- Zn2PI (11-20) [R3m], film thickness 6.0 Å: HSE06@PBE electron affinity 3.33 eV
- LiAgAu2I8 [P-1], neutral Ag-on-Au antisite (site 1 of 2), 24-atom cell, from the pure elements: PET-OMat-S+D3(BJ) (machine-learned potential) formation energy 0.09 eV
- ZrTiAs2Br2 [P2/m], ultrathin sheet, 1L: PET-OMAD-S (machine-learned potential) (remark: doubtful: it includes the strain energy of another functional's geometry) formation energy -0.83 eV/atom
- chalcopyrite cadmium silicon arsenide (110), film thickness 4.2 Å: GGA-PBEsol ionization energy 5.41 eV
- TiSn2S4Se2 [Cm]: r2SCAN+rVV10 volume 23.1 Å³/atom
- Ce2NiSi3 [P-6m2], (11-20) surface, 4.0 Å film: r²SCAN work function 3.97 eV
- TaV2Co6Ni3 [R-3m]: LAK (remark: doubtful) net magnetic moment 0.34 μB/atom
- AlBN2 (11-20) [P3m1], film thickness 7.2 Å: HSE06@PBE ionization energy 5.82 eV
- LaRu2P2 (101) [I4/mmm], film thickness 3.8 Å: PBE+rVV10L work function 4.46 eV
- Nb2WMo2 [C2/m]: revPBE density of states within about 0.2 eV of the Fermi level 0.533 states/eV per atom
- SiC [Cm], Sb substituting for Si (site 3 of 4), 1 in 16: WC net spin moment of the cell 0.999 μB, largest spin moment on one atom 0.093 μB
- NbSeSBr2 [C2/m]: r2SCAN+D3(BJ) lattice constant a 6.645 Å, lattice constant b 11.55 Å, lattice constant c 6.877 Å, density 4.886 g/cm³, mean distance to the nearest neighbour 2.458 Å, β of the conventional cell 110.5 °